When acetylacetone (enol) adsorbed on hydroxylated hexagonal La2O3(0001), with 10.0 OH per nm² (molecularly adsorbed at 0.83 per nm²) is calculated with r2SCAN+rVV10 (remark: one of several forms of this termination; the surface is metastable, as it has a lower form; at best metastable, as a reacted form is lower in r2SCAN+rVV10; a bond of the surface opens), the shortest bond from adsorbate C to surface La is 3.02 Å, the shortest bond from adsorbate O to surface La is 2.67 Å and the shortest bond from adsorbate C to surface O is 1.40 Å.
When H2 adsorbed on a full inhibitor layer of ethanol (bound by EtOH + OH* → C2H5O* + H2O; 5.6 per nm²) on Cu2O(100) with 5.6 bridging OH per 100 Å² (model for the native oxide on copper) (simulation cell cross-section 1.43 nm²) is calculated with r2SCAN+rVV10 (remark: this method missed its lab check on layers' densities and losses), the adsorption energy for molecular (undissociated) adsorption, negative if favourable is -0.03 eV.
We ran r2SCAN on r2SCAN+rVV10 geometries on a surface Ru atom (bonded to 9 Ru, and to 2 C of the adsorbate; 0.1 Å above the adsorbate-free surface's top heavy atom; one of 2 alike) beside intact adsorbed 3-hexyne on clean Ru(0001) (θ = 0.99 nm⁻²) and found that its Bader effective charge of ruthenium in the ground state is 0.13 e and its Bader charge of Ru with the core hole (hole charge included) is -0.18 e.
We ran r2SCAN-D4//ωB97X-D3(BJ) on gaseous C5Me5 (name: pentamethylcyclopentadienyl radical) (remark: not checked against measurements) and found that its ionisation energy (vertical) is 6.81 eV, its vertical electron affinity (VEA) is 0.93 eV and its E(neutral) − E(anion) at the anion's equilibrium geometry is 1.35 eV.
We ran ωB97X-D3(BJ) on gaseous WEtF5⁺ (doublet, cation of: ethylpentafluorotungsten) and found that its largest F–W–F bond angle is 162 °.
When the H–N complex (H_i–N_O) in zircon-type HfSiO4 (net charge 0 e) is calculated with r2SCAN meta-GGA, the net Bader charge of one silicon atom located 3.0 Å from the centre of the defect is 3.18 e, the net Bader charge of one oxygen atom located 3.1 Å from the centre of the defect is -1.48 e, the net Bader charge of one oxygen atom located 3.2 Å from the centre of the defect is -1.48 e, the net Bader charge of one oxygen atom located 3.4 Å from the centre of the defect is -1.48 e and the net Bader charge of one hafnium atom located 4.7 Å from the centre of the defect is 2.73 e.
When Ti-site Fe (Fe_Ti) in rutile (TiO2) (charge state +1, total spin 3/2, approximate point group C2v) is calculated with r2SCAN on HSE06 geometries (remark: this charge is never the stable one; the ground state is unsure), the total spin population on the Fe atoms is 2.49 electrons, the total spin population on the O atoms is 0.51 electrons and the total spin population on the Ti atoms is 0.01 electrons.
We ran ωB97M-V//ωB97X-D3(BJ) on the gas-phase dissociation SbF2Cl⁺ → SbF2 + Cl⁺ (remark: not checked against measurements) and found that its dissociation energy at 0 K is 5.31 eV.
When COH(ads) → OH(ads) + C(ads) on Cu(111) is calculated with harmonic transition-state theory on RPBE//rev-vdW-DF2, the 200 °C forward rate constant, log10(k/s⁻¹) is -10.7, the 300 °C forward rate constant, log10(k/s⁻¹) is -6.5 and the 400 °C forward rate constant, log10(k/s⁻¹) is -3.6.
We ran ωB97M-V//r2SCAN+rVV10 on the reaction Sn* + 4 F* + HCOOH(g) → Sn vacancy + SnF3(HCOO)(g) + HF(g) at a top Sn atom (originally bonded to 5 O and 1 F) on fluorinated rutile SnO2(110) slab with 9.3 surface F per nm² (1.29 nm^2 surface supercell) (remark: r2SCAN+rVV10 missed its lab check on which materials etch; sensitive to the slab's thickness) and found that its energy change of the overall reaction per etched atom is 5.80 eV.
We ran r2SCAN on r2SCAN+rVV10 geometries on a C atom (in C5H5; bonded to H and 2 C, and to Ti of the surface; one of 2 alike) of the adsorbed product of the step RuCp2 → Ru(C5H5)* + C5H5* on clean TiN(100) surface (θ = 0.86 nm⁻²) (remark: the product may have lower forms) and found that its Bader effective charge of carbon in the ground state is -0.20 e, its Bader charge of C with the core hole (hole charge included) is -1.27 e and its ΔN_Bader of the adsorbate (core-hole state minus ground state, overestimates charge transfer) is 0.57.
When rs-ZnO with 8.33 cation% Cd (cell and ions relaxed to zero stress, single Zn44Cd4O48 SQS cell) is calculated with HSE06 on r2SCAN+rVV10 geometries (remark: this method missed its lab check), the theoretical band gap (counting any defect levels) is 2.41 eV.
We ran ωB97M-V//ωB97X-D3(BJ) on the reaction BO(OH)(g) + e⁻ → BO⁻(g) + OH⁺(g) + e⁻ (remark: not checked against measurements) and found that its thermochemical onset at 0 K is 16.53 eV.
When lutetium-doped wurtzite AlN (16.7% of cation sites) ((0001) film, in-plane biaxial strain +1%, a single quasi-random Al40Lu8N48 configuration) is calculated with DFT-LDA (remark: not checked against measurements), the lattice parameter a is 3.220 Å and the cell parameter c is 4.957 Å.
When Si_Sc-V_Sc pair in ScSi [Cmcm, #63] is calculated with r2SCAN meta-GGA (remark: not checked against measurements; its lowest form is 2 × Sc vacancy plus Si interstitial), the E_b for 2 × Sc vacancy and Si interstitial (positive = bound) is 2.76 eV.
When NF3 adsorbed on the bare (111) facet of Ir (molecularly adsorbed at 0.98 per nm²) is calculated with rev-vdW-DF2 (remark: the same calculation in r2SCAN+rVV10 missed its lab check; at best metastable, as a reacted form is lower in r2SCAN+rVV10), the adsorbate binding energy E_b (more negative = stronger binding) is -0.30 eV.